{"compound": "AlGdPd", "space_group": "Pnma", "method": "PBEsol", "longitudinal speed of sound in a polycrystal [km/s]": 4.217, "transverse speed of sound in a polycrystal [km/s]": 2.034, "elastic Debye temperature [K]": 252.4}
{"compound": "CdCu₇", "space_group": "Fm-3m", "method": "PET-OMAD-S (machine-learned potential)", "longitudinal speed of sound in a polycrystal [km/s]": 4.641, "transverse speed of sound in a polycrystal [km/s]": 2.262, "elastic Debye temperature [K]": 327.0}
{"compound": "SrAu4Sn", "space_group": "F-43m", "method": "PET-OMAD-S (machine-learned potential)", "longitudinal speed of sound in a polycrystal [km/s]": 3.088, "transverse speed of sound in a polycrystal [km/s]": 1.314, "elastic Debye temperature [K]": 160.8}